Computed values

r²SCAN run on tetragonal CaMgZnGa2 (space group I-4m2) finished: electric field gradient V_zz at Ga = -2.31 ×10²¹ V/m², asymmetry parameter of the electric field gradient at Ga = 0.94, modulus of the gallium nuclear quadrupole coupling e²Qq/h = 9.56 MHz, maximum gallium nuclear quadrupole resonance (NQR) frequency = 5.44 MHz
r2SCAN+rVV10 run on vacancy-ordered double perovskite caesium zirconium chloride finished: bulk-to-shear modulus ratio = 1.89, speed of sound (longitudinal) = 2.77 km s⁻¹, S-wave velocity V_S = 1.54 km s⁻¹, average speed of sound = 1.72 km s⁻¹, Debye temperature T_D = 164 K, minimum phonon thermal conductivity = 0.33 W/(m K)